Computed values

formula; symmetry; functional; result
CaIr4Zn8; I4/mmm; DFT-r2SCAN; "width of the energy range where the principal components of Re ε differ in sign 0.00 eV; mean imaginary dielectric constant ε₂ due to interband transitions at wavelengths of 800 to 2500 nm 20"
CsHf2(PO4)3; R-3c; DFT-r2SCAN; atomic volume 15 A^3/atom
La2Mg4CoPd; Amm2; DFT-r2SCAN; "occupation n_5d per La atom 2.8; La 5d-band center vs. E_F (occupied states) -1.74 eV; occupation n_4f per La atom 0.2; La 4f-band center vs. E_F (occupied states) -1.34 eV; occupation n_3d per Co atom 7.9; Co 3d-band center vs. E_F (occupied states) -2.14 eV"
Ba2Pd6AuSi; C2/m; DFT-r2SCAN; "Drude plasma frequency 3.26 eV; rms Fermi velocity ⟨v_F²⟩^(1/2) 5.33 ×10⁵ m/s; interconnect figure of merit ρλ 25.4 ×10⁻¹⁶ Ω m²; minimum plasma energy ħω_p 2.77 eV; maximum plasma frequency 3.67 eV; resistivity × MFP along the best axis 19.8 ×10⁻¹⁶ Ω m²"